Simulation summary

Ca6AuAg in I4/mmm, tetragonal, neutral Ca vacancy defect (13-fold site), cell size N_atoms = 32 by HISS → density of states within about 0.4 eV of the Fermi level 0.710 states/eV per atom
Ca2Pt3NiGe4 in C222, orthorhombic by DFT-r2SCAN → density of states within about 0.4 eV of the Fermi level 0.485 states/eV per atom
GaAlSb2 (100) in Pmn21, orthorhombic, film thickness 13.0 Å by PET-OMat-S (machine-learned potential) → surface energy 0.44 J/m²
Ta3Cr in P4/mmm, (110) surface, 6.7 Å film by DFT-PBEsol → surface energy 2.81 J/m²
ZrVSb, (100) film, about 8 Å thick (on the ordered crystal's own axes), with As for the outermost Sb by DFT-r2SCAN (remark: doubtful: the cells may be in different spin or electronic states, so their differences needn't come from the stated change) → density of states within about 0.2 eV of the Fermi level 0.549 states/eV per atom
NbAu2 in I4/mmm, W substituting for Nb, 1 in 9 by DFT (LDA) (remark: doubtful: it includes the strain energy of another functional's geometry) → substitution energy 1.12 eV
MgPd2Cu, (110) thin film, t ≈ 11 Å, outermost Cu atoms replaced with Au by DFT-HSE06 → work function 4.33 eV
SnGe5 in C2221, orthorhombic, N-for-Ge substitution (site 2 of 4), 1-in-20 replacement by DFT-PBEsol (remark: doubtful: it relaxed to a cell whose proportions differ from the given one's by over 8%) → density of states within about 0.4 eV of the Fermi level 0.148 states/eV per atom
CaSn2S5 in Pmmn, orthorhombic, two-dimensional (2D) nanosheet, 3-layer slab by r2SCAN+D3(BJ) → ionization potential 6.59 eV
TiNb2N3 in P-6m2, hexagonal, H-for-N substitution (site 2 of 3), dopant: H, 5.56% by DFT-PBEsol → density of states within about 0.4 eV of the Fermi level 0.381 states/eV per atom
MnFeCo5 in P2/m, monoclinic by DFT-PBEsol (remark: doubtful) → density 9.337 g/cm³, mean distance to the nearest neighbour 2.418 Å, lattice constant a 4.232 Å, lattice constant b 2.440 Å, lattice constant c 14.03 Å, β of the conventional cell 95.71 °
WPd2Ag in P4/mmm, Au substituting for Ag, 25% Au by r2SCAN+SOC → density of states within about 0.4 eV of the Fermi level 0.533 states/eV per atom
FrAt (francium astatide) in Pm-3m, cubic, (110) slab, film thickness 9.9 Å by DFT-HSE06 → ionization potential 5.25 eV
ZrVSi2O7 in C2, monoclinic, neutral native Zr interstitial, cell size N_atoms = 33 by DFT-HSE06 (remark: doubtful) → calculated widest gap near the Fermi level 1.348 eV, calculated gap between filled and empty levels 1.348 eV, net spin moment of the cell 7 μB, largest spin moment on one atom 2.662 μB
Na2AcYSe4 in P2/m, monoclinic, neutral Ac vacancy defect, cell size N_atoms = 32 by DFT-HSE06 → calculated widest gap near the Fermi level 2.105 eV, calculated gap between filled and empty levels 0.000 eV, net spin moment of the cell 3 μB, largest spin moment on one atom 0.353 μB
PbBiO2Cl (110) in Cmcm, orthorhombic, film thickness 5.1 Å by DFT-PBEsol → surface energy 0.39 J/m²
Sb4STe5, As-for-Te substitution (site 3 of 3) in a sheet, 1-in-10 replacement by DFT (LDA) (remark: doubtful) → net spin moment of the cell 0.000 μB, largest spin moment on one atom 0.000 μB
Nb3Rh in Pm-3n, Mo substituting for Nb, 1 in 24 by DFT-HSE06 → density of states within about 0.4 eV of the Fermi level 0.584 states/eV per atom
TiPd7Cu4 in P-3m1 by DFT (LDA) → density of states within about 0.4 eV of the Fermi level 0.656 states/eV per atom
MgCd4Se2Te3 in R3m, (11-20) surface, 4.5 Å film by DFT-PBEsol → surface energy 0.25 J/m²
Fe3B (triiron boride) in Pnma, orthorhombic, (010) slab, film thickness 6.5 Å by DFT-r2SCAN → surface energy 2.95 J/m²
LaGaAl3 in I4mm, tetragonal by DFT-r2SCAN → calculated band gap 0.00 eV
Ta4Mo (0001) in R-3m, rhombohedral, film thickness 14.1 Å by PET-OMat-S (machine-learned potential) → surface energy 3.02 J/m²
K4CdBi2 (11-20) in R-3m, rhombohedral, film thickness 12.2 Å by r2SCAN+SOC (remark: doubtful: it includes the strain energy of another functional's geometry) → surface energy 0.24 J/m²